{"formula": "AgScTe₂", "sg": "R3m", "xc": "B1WC", "computed smallest direct gap [eV]": 1.899}
{"formula": "YLiSe₂", "sg": "I4₁/amd", "xc": "HSE", "computed smallest direct gap [eV]": 2.428}